DFT results

Formula	Symmetry	Case	Method	Remark	Result
LiSr₂AlGe₂	Ibam	-	r²SCAN+rVV10	-	r2SCAN BTE mean free path Λ50 at 50% thermal conductivity accumulation at room temperature 24.6 nm; four-phonon contribution to the total scattering rate of heat-carrying phonons at room temperature (BTE, r2SCAN) 10.0 %
ordered GaSb₀.₂₅P₀.₇₅	Amm2	(010)-oriented surface	r²SCAN+rVV10	-	surface energy σ 0.97 J/m^2
chalcopyrite MgGeAs₂	-	-	AMSET without the carriers' screening of phonons (r²SCAN's bands fitted to HSE06's, with spin-orbit coupling)	-	Seebeck coefficient calculated with AMSET at 600 K and an electron concentration of 10¹⁹ cm⁻³ -216 μV/K; AMSET-calculated n-type mobility at 600 K along the axis with the second-highest mobility 400 cm² V⁻¹ s⁻¹; Fröhlich scattering rate for electrons in the pristine material at 600 K 20.3 per ps; relative contribution of polar optical phonons to electron scattering in the pure crystal at 600 K 90 %; ratio of the maximum n-type power factor along the best axis to the worst-axis power factor at the same carrier concentration (AMSET, 600 K) 1.2; electrical conductivity at an electron concentration of 10¹⁹ cm⁻³ and 600 K (AMSET) 317 S/cm
Pd₅ZnAs	P4/mmm	-	DFT-r2SCAN	-	magnetization M 0.00 μB/atom
CaFe₄B₄	P4₂/n	-	r²SCAN+rVV10	-	atomic volume 10.5 Å³ per atom
Ca2GeO4	Pnma	-	r²SCAN's bands fitted to HSE06's (with spin-orbit coupling)	-	bandgap of the input band structure (HSE06 with SOC) 5.46 eV
YHf₃N₄	P6₃/mmc	(101̄1)-oriented surface	DFT-r2SCAN	-	surface energy σ 2.09 J/m^2
CuInSiTe₄	I4̄	-	DFT-r2SCAN	-	a-axis lattice thermal conductivity at room temperature (r2SCAN, phonon BTE) 3.60 W m-1 K-1; r2SCAN lattice thermal conductivity κL in the b direction at room temperature from the phonon Boltzmann equation 3.60 W m-1 K-1; c-axis lattice thermal conductivity at room temperature from the Boltzmann transport equation with r2SCAN 5.32 W m-1 K-1; r2SCAN BTE mean free path Λ50 at 50% thermal conductivity accumulation at room temperature 95.1 nm; direction-averaged phonon thermal conductivity of the isotopically pure crystal at room temperature from the Boltzmann transport equation with r2SCAN 4.23 W m-1 K-1; four-phonon contribution to the total scattering rate of heat-carrying phonons at room temperature (BTE, r2SCAN) 11.5 %
CaCu₂In	Pmma	-	r²SCAN, for the best-conducting or the mean polarisation	-	lowest plasmon energy (best-conducting or mean polarization) 11.07 eV
LaTb₂Se₄	Cmcm	-	r²SCAN+rVV10	-	modulus of rigidity 32 GPa; E-modulus 84 GPa
DyMg₃	Fm3̄m	-	r²SCAN+rVV10, with independent particles	-	imaginary part of the film's refractive index at 365 nm 2.98; film refractive index at 365 nm 1.66
CaPr₂Cu₄P₄	C2/m	-	DFT-r2SCAN	-	atomic volume 18.8 Å³ per atom
GaAlSb2	P-4m2	temperature: 300, grain: 20, mass of: Sb, mass: 74.9	Boltzmann equation in the hybrid HSE06, with Sb's mass set to 74.9	-	average lattice thermal conductivity at room temperature from the Boltzmann transport equation (HSE06, mass of one element changed) 30.67 W m-1 K-1; largest eigenvalue of the κl tensor at room temperature (Peierls–Boltzmann equation, HSE06, mass of one species rescaled) 31.88 W m-1 K-1; lowest directional κL at room temperature from the HSE06 phonon Boltzmann transport equation with one element's mass modified 28.25 W m-1 K-1; κL,max/κL,min at room temperature (HSE06 phonon BTE, mass of one element altered) 1.13; isotopically pure κ_lat at room temperature (orientational average, phonon BTE, HSE06, mass substitution on one element) 31.31 W m-1 K-1; mean frequency-normalised phonon broadening at room temperature from HSE06 Boltzmann transport with one element's atomic mass artificially changed 0.43 %
Bi2Fe4O9	Pbam	-	r²SCAN+U	-	mean free path at which the normalized cumulative κph reaches 0.5 at room temperature in r²SCAN+U BTE calculations 67.3 nm; four-phonon scattering fraction for heat-carrying modes at room temperature from the Boltzmann transport equation with r2SCAN+U 13.2 %
Cu6ZnFe2Si3S12	I-4	(103) surface	DFT-r2SCAN	may be polar	surface energy σ 0.56 J/m^2
Ca₃LaSi₈	P4̄m2	-	DFT-r2SCAN	-	upshift of the highest-wavenumber Raman line at 1% compressive linear strain 20.3 cm^-1